First-principles data

Calculations on a surface Cu atom (bonded to H and 8 Cu; level with the adsorbate-free surface's top heavy atom; one of 4 alike) beside the adsorbed product of the step NH3 → NH2* + H* (NH3 dissociates at a bond to H) on clean Cu(100) (at a coverage of 0.99/nm²) with r2SCAN+rVV10 (remark: the product may have lower forms) yield a Cu-H bond distance of 1.91 Å, a d_min(Cu–Cu) of 2.45 Å and a largest bond length d(Cu–Cu) of 2.54 Å.